Computed values

According to HSE, MnCuP (P4222) has a total magnetic moment per atom of 0.00 μB per atom.
According to GGA-PBEsol, tetragonal Ba<sub>2</sub>Ag<sub>2</sub>FeO<sub>2</sub>Se<sub>2</sub> (I4/mmm) has a total magnetic moment per atom of 0.00 μB per atom.